Na2AgCuI4 (space group P-42m) was studied in PBE+D3 (remark: doubtful: the cell and its end members may not have kept one structure), where its mixing enthalpy with respect to P-43m Na3CuI4 and P-43m Ag3CuI4 equals 6.668 meV/atom.